| Crystal | Space group | Method | Remark | Hole effective mass mh* harmonically averaged over directions [m_e] |
|---|---|---|---|---|
| Al₄P₃As | No. 25 | DFT (PBEsol) | doubtful | 0.332 |
| Ca₂PbI₆ | No. 12 | r2SCAN+rVV10 | - | 1.024 |